Calculated properties

[DFT-HSE06] O vacancy with added F near the interface of nitrided SiO2 on the polar faces of 4H-SiC, 0.9 Å into the amorphous SiO2 from interface 1, the Si face, (0001), of 4H-SiC against nitrided SiO2 (remark: one site in one model; this method missed its lab check): E(+1/0) − EV in terms of the 4H-SiC valence band edge = 2.34 eV, E(0/-1) − EV in terms of the 4H-SiC valence band edge = 2.75 eV